Compound; System; Theory; Length of the first reactant's molybdenum–oxygen bond undergoing reaction [Å]; Mayer bond order of the first reactant's reacting molybdenum–oxygen bond; net charge on the Mo atom in reactant 1 by Hirshfeld partitioning [e]; Second reactant's reacting Si–N bond length [Å]; MBO(Si–N) for the reacting bond in the second reactant; Hirshfeld charge of the silicon atom in the second reactant [e]
gas-phase ligand exchange MoO2(acac)2 + SiH3N(CH3)2 → MoO2(N(CH3)2)(acac) + SiH3OC(CH3)(CHC(CH3)(O)); acac: acetylacetonate; ωB97X-D3(BJ); 2.00; 0.95; 0.93; 1.72; 1.11; 0.34